single-layer α-In₂Se₃-structured Al₂SeTe₂ with atomic planes Te/Al/Se/Al/Te from the bottom up, in a form with both metals fourfold, on its own relaxed lattice by r²SCAN (remark: not checked against measurements) => energy relative to the polar form 49.15 meV per 5-atom cell
an α-In2Se3-type monolayer of Al2Se3, in a form with sixfold metals and the middle anion centred (AbCaB), on the polar form's lattice by HSE06 on r2SCAN+rVV10 geometries (remark: not checked against measurements) => energy relative to the polar form 295.13 meV per 5-atom cell
α-In₂Se₃-type single layer of GaInS₂Se whose five atomic planes run S, Ga, Se, In, S from the bottom up, polar AbBaC form on its own relaxed cell, reference the polar form with the fourfold metal on the bottom side by r2SCAN+rVV10 (remark: not checked against measurements) => energy relative to the polar form -1.55 meV per 5-atom cell
single-layer α-In₂Se₃-structured Ga₂S₂Se with atomic planes S/Ga/Se/Ga/S from the bottom up, AbCaB stacking with sixfold metals and central anion centred, polar-form lattice by DFT-LDA (remark: not checked against measurements; the gap closes away from the polar form, so it's sensitive to the k-mesh) => energy relative to the polar form 202.07 meV per 5-atom cell
an α-In2Se3-type monolayer of Ga2SSe2 (Se-Ga-S-Ga-Se from the bottom), in a form with both metals fourfold, on the polar form's lattice by r2SCAN+rVV10 (remark: not checked against measurements) => energy relative to the polar form 20.71 meV per 5-atom cell
an α-In2Se3-type monolayer of Al2Se2Te (Se-Al-Se-Al-Te from the bottom), the polar form is the one with its fourfold metal below, in the reversed form with its fourfold metal above, on the polar form's lattice by r²SCAN (remark: not checked against measurements) => energy relative to the polar form 80.30 meV per 5-atom cell, electrostatic potential step (vacuum above minus below) 1.923 V
single-layer α-In₂Se₃-structured Al₂SSe₂ with atomic planes Se/Al/S/Al/Se from the bottom up, in a form with both metals fourfold, on its own relaxed lattice by r2SCAN+rVV10 (remark: not checked against measurements) => energy relative to the polar form 195.65 meV per 5-atom cell
an α-In2Se3-type monolayer of AlInSe3 (Se-Al-Se-In-Se from the bottom), the polar form is the one with its fourfold metal below, lowest form kept from a search in a 1×1 cell, on the polar form's lattice, space group P3m1 by r2SCAN+rVV10 (remark: not checked against measurements; only roughly relaxed, and may have returned to the polar or another known form) => energy relative to the polar form -3.00 meV per 5-atom cell, magnitude of the electrostatic potential step across it 1.54 V, thickness between its outer atomic planes 6.44 Å